Task: estimate the HSE06 result for Si in an interstitial position (Si_i) in tetragonal MgZnSe2 (space group P-4m2, #115) (ordered alloy) (remark: a lower state may be missing; a charge may not be stable; a further charge may be stable; this method missed its lab check).
Answer: lowest stable net charge -2 e

Task: estimate the RPBE on r2SCAN+rVV10 geometries result for a shorted MIM capacitor with a wurtzite AlN(0001) dielectric and V(111) electrodes (thickness 8 cation planes, bcc-V strained in plane to the ferroelectric, atomically sharp interfaces, monodomain) (remark: not checked against measurements; an electrode reconstructed).
Answer: out-of-plane electric field in the film (negative when opposite to the polarization) -1.5 MV/cm

Q: What does HSE06 on r2SCAN geometries give for an H atom (of a hydroxyl; nearest O at 0.964 and 1.92 Å; its O has Ga at 2.09 Å (which has 5 O), In at 2.13 Å (6 O), In at 2.48 Å (5 O)) at interstitial H (charge -1; as a hydroxyl; nearest metals Ga at 2.3 Å, Ga at 2.4 Å, In at 2.5 Å, Ga at 2.6 Å and In at 2.9 Å) in amorphous multicomponent oxide with In, Ga and Zn cations in a mole ratio of 1:2:1 (remark: such values missed their lab check, which had only other elements; a learned potential made the glass; metals trap two of the electrons, and in HSE06 such forms are almost never as stable as charge +1; includes a lasting rearrangement of the glass)?
A: The C_Q(²H) is 0.299 MHz and the quadrupole asymmetry parameter η is 0.04.

Task: estimate the r²SCAN result for interstitial H (charge +1) in amorphous In-Zn oxide (In:Zn = 1:5) (remark: not checked against measurements; a learned potential made the glass; without the cell's charged background, about 0.2 eV higher per unit of positive charge; with the core hole its sign may differ; some sites include a lasting rearrangement of the glass).
Answer: average over 27 defect sites of the mean initial-state O 1s core-level binding-energy shift of non-hydroxyl O atoms within 4 Å of the defect, relative to the same atoms without the defect 0.06 eV, lowest of 27 per-site averages of the initial-state O 1s XPS binding energy shift for non-hydroxyl oxygen within 4 Å of the defect, with respect to the same atoms in its absence -0.14 eV and initial-state O 1s binding energy shift (averaged over non-hydroxyl O within 4 Å of the defect, relative to the same atoms in the defect-free structure, maximum of 27 sites) 0.26 eV